Computed values

CH3C(O)2CHC(CH3)O on the (10-11) surface of ruthenium was studied in rev-vdW-DF2 (remark: this method missed its lab check), where its E_form (ref. CH4(g), H2O(g), H2(g)) equals 3.27 eV.